When BrCl<sub>3</sub>PdRb<sub>2</sub> [Amm2] is calculated with r2SCAN+rVV10, the Pugh ratio (K/G) is 1.66, the longitudinal speed of sound is 2.80 km/s, the sound velocity v<sub>T</sub> (shear mode) is 1.62 km/s, the mean sound speed is 1.80 km/s, the T<sub>D</sub> is 168 K and the minimum lattice thermal conductivity κ<sub>min</sub> is 0.33 W m⁻¹ K⁻¹.
We ran r2SCAN+U on Cu2Ti3Nb(PO4)6 [R3] and found that its avg. Bader charge (Cu) is 0.89 e, its avg. Bader charge (Ti) is 2.40 e, its avg. Bader charge (Nb) is 2.95 e, its avg. Bader charge (P) is 3.91 e and its avg. Bader charge (O) is -1.47 e.
We ran r2SCAN+U on B<sub>2</sub>O<sub>6</sub>Sr<sub>2</sub>V [R-3m] and found that its Curie–Weiss temperature is -20 K.
We ran r2SCAN+U on Co<sub>3</sub>GdO<sub>6</sub> [C2/m] and found that its E<sub>hull</sub> is 20 meV/atom and its crystallographic density D<sub>x</sub> is 6.50 g/cm3.
We ran r2SCAN+rVV10 on Cl<sub>10</sub>La<sub>6</sub>Os [P-1] and found that its m<sub>e</sub>* is 3.20 mₑ.
When Cl<sub>4</sub>F<sub>2</sub>K<sub>2</sub>Mn [C2/m] is calculated with r2SCAN+U, the V<sub>zz</sub>(K) is -0.95 ×10²¹ V/m², the K-site field-gradient asymmetry parameter is 0.74, the absolute value of eQV_zz/h at the potassium nucleus is 1.38 MHz, the highest zero-field quadrupole resonance frequency of the K nuclei is 0.749 MHz, the V<sub>zz</sub>(Mn) is -4.79 ×10²¹ V/m² and the Mn-site field-gradient asymmetry parameter is 0.01.
We ran HSE06 on O<sub>6</sub>PtSrTe [P312] and found that its calculated bandgap is 4.07 eV.
When BaBrN<sub>3</sub> [P2<sub>1</sub>/m] is calculated with r2SCAN, the energy spacing of the two uppermost valence bands is 0.00 eV.
When ordered BeBr<sub>0.5</sub>Cl<sub>1.5</sub> [Cm] is calculated with HSE06, the calculated bandgap is 7.34 eV.
When RhY<sub>2</sub>Zn<sub>6</sub> [P-3m1] is calculated with r2SCAN, the optical reflectivity R at 450 nm is 58 %, the optical reflectivity R at 550 nm is 56 %, the optical reflectivity R at 633 nm is 61 % and the optical reflectivity R at 650 nm is 62 %.
We ran HSE06 on C<sub>24</sub>H<sub>30</sub>Cl<sub>2</sub>N<sub>2</sub>O<sub>6</sub> [P-1] and found that its calculated min. direct gap is 4.75 eV and its calculated band gap in the presence of spin-orbit coupling is 4.71 eV.
When BrCsF<sub>2</sub>Sn [Cm] is calculated with r2SCAN+rVV10, the E<sub>hull</sub> is 40 meV/atom, the cohesive energy is 3.76 eV atom⁻¹, the crystallographic density D<sub>x</sub> is 4.61 g/cm3 and the ΔE<sub>f</sub> with SOC is -2.255 eV atom⁻¹.
When Bi<sub>2</sub>Ca<sub>3</sub>Li<sub>3</sub>Sb [P-62m] is calculated with r2SCAN+rVV10, the electron effective mass in the ab plane is 0.96 mₑ and the m<sub>e</sub>* along c is 0.11 mₑ.
We ran HSE06 on GaLa<sub>3</sub>Se<sub>6</sub> [Cmc2<sub>1</sub>] and found that its calculated bandgap is 2.52 eV.
When In<sub>2</sub>MgY<sub>3</sub> [Cmmm] is calculated with r2SCAN, the elastic stiffness C11 is 115 GPa, the elastic stiffness C12 is 6.4 GPa, the elastic stiffness C13 is 52.6 GPa, the elastic stiffness C22 is 118 GPa, the elastic stiffness C23 is 45.8 GPa and the elastic stiffness C33 is 74.4 GPa.
We ran r2SCAN on Mo<sub>3</sub>Nb<sub>2</sub>V<sub>2</sub> [C2/m] and found that its ε<sub>2</sub> at 3 eV excluding the intraband (Drude) term is 21 and its ε<sub>2</sub> at 5 eV excluding the intraband (Drude) term is 15.
We ran r2SCAN on MnS<sub>4</sub>TiV [Cm] and found that its magnetization M is 0.00 μB per atom.
When AgNbO<sub>6</sub>W [P-31c] is calculated with r2SCAN, the elastic stiffness C11 is 221 GPa, the elastic stiffness C12 is 149 GPa, the elastic stiffness C13 is 35.9 GPa, the elastic stiffness C33 is 65.5 GPa, the elastic stiffness C44 is 13.9 GPa and the elastic stiffness C15 is 1.5 GPa.
We ran r2SCAN+rVV10 on S [P3<sub>2</sub>21] and found that its formation energy is 0.02 eV atom⁻¹. In the lab, S (monoclinic, P21/c) shows a formation enthalpy of 0.3 kJ/mol (298 K, relative to rhombic S).
We ran r2SCAN+rVV10 on Ba<sub>2</sub>Ni<sub>2</sub>Rh [R-3m] and found that its volume scaling exponent of the magnetic moment is -1.44 and its K is 27.5 GPa.
When La<sub>2</sub>Sb<sub>3</sub>Sc [C2/m] is calculated with r2SCAN+rVV10, the plasma energy ħω_p is 1.67 eV, the √⟨v_F²⟩ is 5.43 ×10⁵ m/s, the ρλ is 96.9 ×10⁻¹⁶ Ω m², the smallest principal plasma frequency is 1.63 eV, the ħω_p (max) is 1.71 eV and the ρλ along the most favorable axis is 93.1 ×10⁻¹⁶ Ω m².
We ran r2SCAN on HfNiZn<sub>11</sub> [C2/m] and found that its C<sub>abs</sub>/V of a small sphere in water (400–700 nm) is 12 μm²/μm³ and its C<sub>abs</sub>/V of a small sphere in water (700–1350 nm) is 5.0 μm²/μm³.
We ran r2SCAN+rVV10 on Ba<sub>4</sub>InZn [P4/mmm] and found that its plasma energy ħω_p is 2.72 eV, its √⟨v_F²⟩ is 4.56 ×10⁵ m/s, its ρλ is 31.4 ×10⁻¹⁶ Ω m², its smallest principal plasma frequency is 1.22 eV, its ħω_p (max) is 3.22 eV and its ρλ along the most favorable axis is 22.7 ×10⁻¹⁶ Ω m².
When Cu<sub>4</sub>Hf<sub>3</sub>Si<sub>2</sub> [P-62m] is calculated with r2SCAN, the bulk elastic modulus is 160 GPa.
When AlCaMgSr [F-43m] is calculated with r2SCAN, the elastic stiffness C11 is 41.6 GPa, the elastic stiffness C12 is 23.7 GPa and the elastic stiffness C44 is 33.5 GPa.
When FeTaMoO6 [P4_2nm] is calculated with r2SCAN+U, the bulk elastic modulus is 203 GPa.
We ran r2SCAN on Ta6MnAl [Pm-3] and found that its calculated band gap in the presence of spin-orbit coupling is 0.00 eV.
When Fe2Rh [Cmmm] is calculated with r2SCAN, the optical reflectivity R at 450 nm is 56 %, the optical reflectivity R at 550 nm is 56 %, the optical reflectivity R at 633 nm is 55 % and the optical reflectivity R at 650 nm is 56 %.
We ran r2SCAN on Dy<sub>6</sub>GaNi<sub>2</sub> [Immm] and found that its bulk elastic modulus is 62 GPa.
We ran r2SCAN+rVV10 on NpS<sub>8</sub>Tl<sub>3</sub>Y<sub>3</sub> [R-3m] and found that its Np spin moment magnitude (with SOC) is 2.77 Bohr magnetons.
When AuRhTa<sub>6</sub> [Pm-3] is calculated with r2SCAN, the optical reflectivity R at 450 nm is 67 %, the optical reflectivity R at 550 nm is 63 %, the optical reflectivity R at 633 nm is 63 % and the optical reflectivity R at 650 nm is 63 %.
When AuIn<sub>2</sub>Yb [Cmcm] is calculated with r2SCAN, the In 5s electron count per atom (filled states) is 1.0, the centroid of the occupied In 5s PDOS (E<sub>F</sub> = 0) is -6.02 eV, the In 5p electron count per atom (filled states) is 2.2 and the centroid of the occupied In 5p PDOS (E<sub>F</sub> = 0) is -3.09 eV.